Simulation summary

Ac<sub>2</sub>SiI<sub>2</sub> in R-3m, #166 by r2SCAN+rVV10 shifted to the HSE06 gap => ordinary refractive index at 589 nm 1.97, refractive index n in the crystallographic c direction at λ = 589 nm 2.93
tavorite lithium iron fluorosulphate by r2SCAN+U shifted to the HSE06 gap => RI at 589 nm (15° from the c axis) 1.62, refractive index n at 56° from [100] (λ = 589 nm) 1.63, refractive index n at 39° from [100] (λ = 589 nm) 1.64
PbNa<sub>2</sub>At<sub>4</sub> in Cmmm, #65 by r2SCAN+rVV10 shifted to the HSE06 gap => index of refraction along a at a wavelength of 589 nm 2.50, n<sub>b</sub>(589 nm) 2.49, refractive index n in the crystallographic c direction at λ = 589 nm 2.51
ZnCaSrSbAs in Cmc2<sub>1</sub>, #36 by r2SCAN+rVV10 shifted to the HSE06 gap => index of refraction along a at a wavelength of 589 nm 4.14, n<sub>b</sub>(589 nm) 3.72, refractive index n in the crystallographic c direction at λ = 589 nm 3.72